We ran DFT-LDA on Sr2PtO4 (Cmmm) (remark: doubtful) and found that its relative permittivity εr (electronic contribution, averaged over directions) is 4.369 and its mean long-wavelength refractive index is 2.090.
When Li2CdPbO4 (I-42m) is calculated with HSE06 hybrid DFT, the a-axis length is 5.081 Å, the c-axis lattice parameter is 8.064 Å, the density is 6.341 g/cc and the average nearest-neighbour interatomic distance is 2.031 Å.
When GaVO4 (Fd-3m) is calculated with GW (G0W0@r²SCAN), the calculated band gap is 5.04 eV.
We ran r2SCAN meta-GGA on NaBeN (Cmce) and found that its effective mass of electrons is 0.36 m0.
We ran M06-2X on GaBP2 (Pmc21) and found that its calculated lowest direct bandgap is 3.449 eV.
When SrPtZn (P4/nmm) is calculated with r²SCAN+rVV10, the density of states within about 0.2 eV of the Fermi energy is 0.292 states/eV per atom.
When MgCdMn4Te6 (P3m1) (on the lattice of MgCdZn4Te6) is calculated with MS2, the maximum local spin moment is 4.405 μB.
When Ga2Al2As3Sb (R3m) is calculated with PET-OMAD-S (machine-learned potential), the mean atomic volume is 24.2 Å3/atom.
We ran HSE06 hybrid DFT on HfZr2C3 (P3m1) (biaxial ε∥ = +1.6%, (0001) plane) (remark: without LO-TO splitting) and found that its ω_max(Γ) is 675 1/cm.
When CaMgAgEu (F-43m) is calculated with HSE06 hybrid DFT (remark: not the ground state), the B0 is 24 GPa.
When NaPtPS4 (I4/mcm) is calculated with optB88-vdW, the calculated band gap is 1.29 eV.
We ran PBEsol+D3(BJ) on BaLi2AlS4 (I222) and found that its density of states within about 0.2 eV of the Fermi energy is 1.008 states/eV per atom.
We ran r²SCAN+rVV10 on Mg2Hg4TeSSe4 (C2/m) and found that its E_form is -0.52 eV atom⁻¹.
We ran DFT (PBEsol) on Ag2VAsO6 (P-1) (remark: without LO-TO splitting) and found that its ω_max(Γ) is 933 1/cm.
We ran HSE06 hybrid DFT on Ag2SbS3 (Imm2) (remark: doubtful: it relaxed to a cell whose proportions differ from the given one's by over 8%) and found that its θD from the mean sound velocity is 201.1 K.
When YPdAs (P63mc) is calculated with optB88-vdW, the E_form is -1.18 eV atom⁻¹.
We ran r²SCAN+D3(BJ)-ATM on In3GaTe6 (R3) and found that its density of states within about 0.2 eV of the Fermi energy is 0.137 states/eV per atom.
When HfNb2 (Cmmm) is calculated with PET-MAD-S 1.6 (machine-learned potential), the polycrystalline shear modulus in the Voigt-Reuss-Hill approximation is 24.96 GPa, the Hill Young's modulus EH is 69.74 GPa, the Hill-averaged Poisson ratio is 0.397, the polycrystalline longitudinal elastic wave velocity vl is 3.759 km s⁻¹, the transverse acoustic velocity vT in polycrystalline form is 1.552 km s⁻¹ and the θD from the mean sound velocity is 194.4 K.
When RaAuOF (P4/nmm) is calculated with DFT (PBEsol), the mean atomic volume is 17.8 Å3/atom.
We ran DFT (PBEsol) on Ca2Rh3Zn (R-3m) and found that its elastic constant C33 is 196.7 GPa, its elastic constant C44 is 38.52 GPa, its direction-averaged ωp is 3.262 eV, its in-plane Drude plasma frequency is 3.688 eV, its c-axis unscreened plasma energy is 2.172 eV and its direction-averaged ρλ is 17.62 10⁻¹⁶ Ω m².
When AgMgBO3 (P-1) is calculated with SevenNet-0 (machine-learned potential) (remark: without LO-TO splitting), the ω_max(Γ) is 1184 1/cm.
We ran r2SCAN meta-GGA on CsMgAuS2 (Cmme) (remark: without LO-TO splitting) and found that its ω_max(Γ) is 376 1/cm.
When L12 PtPd3 (Pm-3m) (biaxial ε∥ = -3%, (001) plane) is calculated with HSE06 hybrid DFT, the density of states within about 0.2 eV of the Fermi energy is 1.231 states/eV per atom, the elastic strain energy is 7.909 meV/atom and the direction-averaged in-plane stress σip (positive for tension) is -4.439 GPa.
We ran HSE06 hybrid DFT on Al4As3Sb (R3m) (lattice fixed to that of Ga4As3Sb) and found that its calculated band gap is 1.28 eV.
When MnNiSe2 (P-4m2) is calculated with rVV10, the B0 is 50 GPa.
When ZrS3 (P21/m) (uniaxial strain ∥ [010]: +3%) is calculated with PET-OMat-S+D3(BJ) (machine-learned potential), the mean atomic volume is 20.4 Å3/atom.
We ran HSE06 hybrid DFT on BaNi3Ga2 (P6/mmm) and found that its E_form is -0.33 eV atom⁻¹.
When Cd3Se2Te (P3m1) (biaxial ε∥ = +1.5%, (0001) plane) is calculated with SevenNet-0 (machine-learned potential), the lowest zone-centre optic mode frequency (negative when imaginary) is 18.42 1/cm.
We ran DFT (PBEsol) on Mn2FeGa (F-43m) (remark: doubtful; without LO-TO splitting) and found that its ω_max(Γ) is 279 1/cm.
We ran DFT (PBEsol) on CuGeAsSe (R3m) and found that its density of states within about 0.2 eV of the Fermi energy is 0.165 states/eV per atom, its mean magnitude of the group velocity on the Fermi surface is 4.401 10⁵ m/s, its polycrystalline shear modulus in the Voigt-Reuss-Hill approximation is 28.12 GPa, its Hill Young's modulus EH is 74.66 GPa, its elastic constant C11 is 109.5 GPa and its elastic constant C12 is 61.48 GPa.
When SrGeF (R-3m) is calculated with mBJ, the effective mass of electrons is 0.13 m0.
We ran r2SCAN meta-GGA on SrMgSSe (R3m) and found that its density is 3.889 g/cc, its average nearest-neighbour interatomic distance is 2.801 Å, its a-axis length is 4.065 Å, its c-axis lattice parameter is 19.96 Å and its ⟨dNN⟩ (Mg site, 6-fold coordination) is 2.753 Å.